BeCd4Se3Te2 (Imm2), on the lattice of BeZn4Se3Te2 / DFT-PBEsol / electron effective mass: 0.13 m_0
tetragonal Sr2Pt4AgSb3 (P-4m2), uniaxial [001] strain of -4.5% / DFT (r2SCAN) / volume per atom: 22.7 A^3/atom
tetragonal NbNiCo2 (P4/mmm) / DFT-PBEsol / magnetic moment: 0.19 μB/atom
monoclinic C6Br6 (P21/c), under biaxial strain of +0.75% in the (100) plane / r²SCAN+D3(BJ) / hole eff. mass (directional harmonic avg.): 2.062 m_0 / strain energy Es: 0.131 meV atom⁻¹ / half-trace of the in-plane stress tensor (compression negative): 0.167 GPa
Zr4Rh4SbAs3 (P-43m), -0.75% uniaxial strain along [001] / OFR2 (remark: doubtful) / electron effective mass: 0.35 m_0
CsRbOsCl4Br2 (I-4m2) / DFT (r2SCAN) (remark: without LO-TO splitting) / maximum zone-center phonon frequency (no LO-TO splitting): 332 cm^-1
tetragonal EuMg2Au2 (I4/mmm) / PBEsol+U+SOC / magnetic moment: 1.44 μB/atom
tetragonal LaLuP2 (P4/mmm) / PET-OMat-S (machine-learned potential) / C44: 37.53 GPa / Hill-averaged Poisson ratio: 0.236 / longitudinal wave speed cL in a polycrystal: 4.739 km s⁻¹ / isotropic aggregate VS: 2.785 km s⁻¹ / Debye temperature ΘD from the average sound velocity: 316.1 K
trigonal ScCsMo2O8 (P-3m1) / MACE-MPA-0 (machine-learned potential) (remark: without LO-TO splitting) / maximum zone-center phonon frequency (no LO-TO splitting): 918 cm^-1
orthorhombic B4BiAsSb2 (Amm2), under biaxial strain of +1.6% in the (001) plane / DFT-PBEsol / calculated electronic band gap: 0.24 eV
triclinic ordered MgAs0.5P3.5 (P1), uniaxial [001] strain of -3% / DFT (r2SCAN) / calculated smallest valence-to-conduction band gap at the same k-point: 0.717 eV
tetragonal ordered AlP0.5As0.5 (P4/mmm) / PET-MAD-S 1.6 (machine-learned potential) / C44: 54.15 GPa / Hill-averaged Poisson ratio: 0.242 / longitudinal wave speed cL in a polycrystal: 6.730 km s⁻¹ / isotropic aggregate VS: 3.928 km s⁻¹ / Debye temperature ΘD from the average sound velocity: 502.0 K
hexagonal VGe2 (P6222) / CHGNet 0.3.0 (machine-learned potential) / volume per atom: 15.0 A^3/atom
monoclinic KAuCdS2 (P2/c), uniaxial [100] strain of +1% / DFT-PBEsol / electron effective mass: 0.41 m_0
monoclinic Mn2TiS4 (Cm) / DFT (r2SCAN) / volume per atom: 18.6 A^3/atom
rhombohedral SnI3 (R-3) / HSE06+D3 / calculated smallest valence-to-conduction band gap at the same k-point: 2.712 eV